Computed values

DFT-PBEsol gives Lu5ScTaO12 in P1 (remark: doubtful: the average over energy may be far from the value at the Fermi level itself, and can even change the other way) a near-Fermi-level density of states (DOS, window half-width ≈ 0.4 eV) of 0.522 states/eV per atom.

DFT-PBEsol predicts that Ta<sub>2</sub>V<sub>2</sub>AlSn in C2/m has a near-Fermi-level density of states (DOS, window half-width ≈ 0.4 eV) of 0.828 states/eV per atom, a maximum zone-centre phonon frequency ω<sub>max</sub> of the modelled cell of 480.7 cm-1 and a mixing energy relative to TaVSn and TaVAl in the Imma structure of -16.24 meV per atom.

DFT-HSE06 gives MoRu<sub>3</sub> in Pm-3m a near-Fermi-level density of states (DOS, window half-width ≈ 0.4 eV) of 0.711 states/eV per atom and a maximum zone-centre phonon frequency ω<sub>max</sub> of the modelled cell of 229.6 cm-1.

DFT-r2SCAN gives GaSb (gallium(III) antimonide) in Pa-3 a near-Fermi-level density of states (DOS, window half-width ≈ 0.4 eV) of 0.122 states/eV per atom.

DFT-HSE06 gives Hf<sub>2</sub>S (dihafnium sulfide) in P-3m1 a near-Fermi-level density of states (DOS, window half-width ≈ 0.4 eV) of 0.228 states/eV per atom.

DFT-r2SCAN gives La<sub>3</sub>GaIn<sub>2</sub> in P4/mmm a near-Fermi-level density of states (DOS, window half-width ≈ 0.4 eV) of 0.620 states/eV per atom and a maximum zone-centre phonon frequency ω<sub>max</sub> of the modelled cell of 156.8 cm-1.

DFT (LDA) predicts that Nb<sub>5</sub>W<sub>3</sub> in R32 has a near-Fermi-level density of states (DOS, window half-width ≈ 0.4 eV) of 1.058 states/eV per atom and a maximum zone-centre phonon frequency ω<sub>max</sub> of the modelled cell of 248.2 cm-1.

DFT-r2SCAN predicts that WSi2C3 in P63mc has a near-Fermi-level density of states (DOS, window half-width ≈ 0.4 eV) of 0.272 states/eV per atom.

r2SCAN+SOC gives ordered TiMoS<sub>0.5</sub>Se<sub>3.5</sub> in P3m1 a near-Fermi-level density of states (DOS, window half-width ≈ 0.4 eV) of 0.257 states/eV per atom.

r2SCAN+rVV10 predicts that ordered HgSi<sub>0.75</sub>Ge<sub>0.25</sub>Te in P3m1 has a near-Fermi-level density of states (DOS, window half-width ≈ 0.4 eV) of 0.306 states/eV per atom, a maximum zone-centre phonon frequency ω<sub>max</sub> of the modelled cell of 249.1 cm-1 and a mixing energy relative to HgGeTe and HgSiTe in the P3m1 structure of 0.087 meV per atom.

DFT-PBEsol predicts that MnP-type IrSi in Pnma has a near-Fermi-level density of states (DOS, window half-width ≈ 0.4 eV) of 0.385 states/eV per atom.

DFT-PBEsol gives Ta5VCN5 in P3m1 a near-Fermi-level density of states (DOS, window half-width ≈ 0.4 eV) of 0.294 states/eV per atom, a Hill shear modulus of 235.8 GPa, a Young's modulus (Voigt–Reuss–Hill average) of 576.1 GPa, a stiffness matrix element C11 of 632.9 GPa, a stiffness matrix element C12 of 211.4 GPa and a stiffness matrix element C13 of 143.4 GPa.

DFT-PBEsol gives ordered CrIn<sub>0.5</sub>Ga<sub>0.5</sub>O<sub>4</sub> in Imm2 (at the lattice parameters of Mo<sub>2</sub>InGaO<sub>8</sub>) a near-Fermi-level density of states (DOS, window half-width ≈ 0.4 eV) of 0.395 states/eV per atom, a DOS spin polarization near E<sub>F</sub> of 93.41 % and a largest local magnetic moment (spin contribution) of 1.313 μ_B.

DFT-HSE06 predicts that La<sub>3</sub>Zn<sub>2</sub>Al in P4/mmm has a near-Fermi-level density of states (DOS, window half-width ≈ 0.4 eV) of 0.749 states/eV per atom and a maximum zone-centre phonon frequency ω<sub>max</sub> of the modelled cell of 223.5 cm-1.

r2SCAN+D3(BJ) gives AlIn3Te8 in Cm a near-Fermi-level density of states (DOS, window half-width ≈ 0.4 eV) of 0.170 states/eV per atom.

DFT-PBEsol predicts that Li<sub>3</sub>Y<sub>6</sub>Al<sub>2</sub>In in Immm has a near-Fermi-level density of states (DOS, window half-width ≈ 0.4 eV) of 0.832 states/eV per atom, a Hill shear modulus of 33.18 GPa, a Young's modulus (Voigt–Reuss–Hill average) of 82.23 GPa, a Poisson's ratio (Voigt–Reuss–Hill average) of 0.239, a v<sub>L</sub> (polycrystal) of 4.822 km/s and a polycrystalline transverse sound velocity of 2.823 km/s.